Computed values

r²SCAN+rVV10 gives Pca21-phase ZrO$_2$ with silicon on 3.12% of its cation sites and charge-uncompensated vacancies on 3.12% of its O sites (zero stress, one Zr$_{31}$SiO$_{62}$ special quasirandom structure (SQS)) (remark: not checked against measurements) a lattice constant a of 5.268 Å, a lattice constant b of 5.045 Å and a lattice constant c of 5.044 Å.
DFT (PBEsol) gives ZB GaN containing 8.33% lithium and 8.33% niobium (cation basis) (zero stress, one Ga$_{40}$Li$_4$Nb$_4$N$_{48}$ special quasirandom structure (SQS)) (remark: not checked against measurements) a lattice constant a of 4.529 Å.
DFT-LDA gives Ge-doped zinc-blende GaN (12.5% of cation sites) with 4.17% compensating cation vacancies (zero stress, one Ga$_{40}$Ge$_6$N$_{48}$ special quasirandom structure (SQS)) (remark: not checked against measurements) a lattice constant a of 4.449 Å.
DFT (PBEsol) predicts that rock-salt lutetium monosulfide (Fm$\bar{3}$m) has a lattice constant a of 5.3077 Å. Measurements on LuS (Fm-3m) find a = 5.35 Å (cubic).
DFT (PBEsol) predicts that zinc blende AlN doped with 37.5% Sc on the cation sites (zero stress, one Al$_{30}$Sc$_{18}$N$_{48}$ special quasirandom structure (SQS)) has a lattice constant a of 4.552 Å.
r²SCAN+rVV10 gives the polar Pca2₁ phase of HfO$_2$ with 18.8 cat.% Al and compensating vacancies on 4.69% of O sites (zero stress, one Hf$_{26}$Al$_6$O$_{61}$ special quasirandom structure (SQS)) (remark: not checked against measurements; the polar phase is strongly distorted) a lattice constant a of 5.203 Å, a lattice constant b of 4.953 Å and a lattice constant c of 5.017 Å.
DFT-LDA gives zinc blende AlN with Ge on 18.8% of the cation sites and compensating vacancies on 6.25% of the cation sites (stress-free, one quasi-random Al36Ge9N48 cell) (remark: not checked against measurements) a lattice constant a of 4.358 Å.
DFT-LDA gives layered hexagonal (held flat) Al0.67Sc0.33N with Zn on 12.5% of the cation sites and compensating vacancies on 4.17% of the N sites (stress-free, one quasi-random Al26Sc16Zn6N46 cell) (remark: not checked against measurements) a lattice constant a of 3.439 Å and a lattice constant c of 4.239 Å.
HSE06 hybrid DFT predicts that Na-B co-doped wurtzite ZnO with 4.17% Na and 4.17% B on the cation sites (zero stress, one Zn$_{44}$Na$_2$B$_2$O$_{48}$ special quasirandom structure (SQS)) (remark: not checked against measurements) has a lattice constant a of 3.226 Å and a lattice constant c of 5.193 Å.
HSE06 hybrid DFT predicts that La-doped wurtzite Al$_{0.67}$Sc$_{0.33}$N with La on 4.17% of cation sites (zero stress, one Al$_{30}$Sc$_{16}$La$_2$N$_{48}$ special quasirandom structure (SQS)) (remark: not checked against measurements) has a lattice constant a of 3.299 Å and a lattice constant c of 5.039 Å.
DFT (PBEsol) gives rutile TiO$_2$ with 2 Ti replaced by Y and 1 oxygen vacancy in a supercell of 12 formula units (minimum-energy configuration among those sampled, fully optimized, Pm symmetry, axes as in undistorted rutile, ordered a ≤ b) (remark: not checked against measurements; the rutile cell can't hold a distortion that may lower it; its symmetry isn't settled) a lattice constant a of 4.704 Å, a lattice constant b of 4.704 Å, a lattice constant c of 3.070 Å, a volume per formula unit of 33.87 Å³ and a largest deviation of a cell angle from 90° of 4.7 degrees.
r2SCAN meta-GGA predicts that Be-Ti co-doped wurtzite GaN with 16.7% Be and 16.7% Ti on the cation sites (zero stress, one Ga$_{32}$Be$_8$Ti$_8$N$_{48}$ special quasirandom structure (SQS)) (remark: not checked against measurements) has a lattice constant a of 3.152 Å and a lattice constant c of 5.068 Å.